Calculated properties

Calculations on calcium yttrium sulfide (CaY2S4) [Fd-3m] with HSE06 yield a calculated least direct gap of 3.53 eV.
With isotropic Eliashberg theory in PBEsol, we obtain for Nb4C3N [R-3m] a superconducting temperature by isotropic Eliashberg theory of 16.3 K.
Calculations on YMnAsO6 [P312] with r2SCAN yield a formation energy of -2.39 eV per atom.
Calculations on the (010) surface of Bi2As2O5S [P-1] with r2SCAN+D4 yield a surface energy of 0.36 J/m².
Calculations on TaOCl2 (tantalum oxide dichloride) [C2/m] with r2SCAN+rVV10 yield a density of 5.59 g/cm³, an energy above competing phases of -3 meV/atom and a cohesive energy of 5.61 eV/atom.
Calculations on calcium platinum oxide (CaPt2O4) [P42/mmc] with r2SCAN yield a density of 8.89 g/cm³, an energy above competing phases of 119 meV/atom, a cohesive energy of 4.87 eV/atom and a states at Fermi level of 0.64 per eV per atom.
With r2SCAN, we obtain for the (110) face of CaTa2O6 (calcium metatantalate) [P42/mnm] a surface energy of 1.07 J/m².
Calculations on Tl5IBr8 [I-4] with DD-RSH-CAM with spin-orbit coupling yield a calculated band gap of 1.78 eV.
With r2SCAN, at 300 K with vibrations, we obtain for LuIr3Si7 [R-3c] a volume at 300 K with vibrations by r2SCAN of 15.12 Å³ per atom.
With r2SCAN, we obtain for the (110) face of lanthanum copper bismuth antimonide (La3Cu3Bi2Sb2) [I213] an ionization energy of 3.30 eV.
With r2SCAN+rVV10, we obtain for Si(SeO3)2 [Pa-3] a formation energy of -1.52 eV per atom.
Calculations on the (100) face of titanium manganese iron silicide (Ti7MnFe16Si8) [Fm-3m] with r2SCAN yield a surface energy of 2.61 J/m².
Calculations on InAs (indium(III) arsenide) with HSE06+D3 yield a calculated least direct gap of 0.60 eV and a density of 5.76 g/cm³. Measurements on InAs (F-43m) find a band gap of 0.36 eV (zinc blende) and a density of 5.67 g/cm³.
Calculations on the (10-12) face of ErMg2Hg3 intermetallic [P-3m1] with LDA yield a surface energy of 0.93 J/m².
Calculations on PbTeO3 (lead tellurite) [P41] with r2SCAN yield a shear modulus of 19 GPa and a Young's modulus of 46 GPa.
With HSE06, we obtain for barium technetium oxide (BaTcO3) [Pm-3m] (temperature: 300) a share of the heat-carrying phonons' scattering that is by four-phonon collisions at 300 K by the Boltzmann equation in HSE06 of 4.8 % and a free path beyond which half of the heat is carried at 300 K by the Boltzmann equation in HSE06 of 23.0 nm.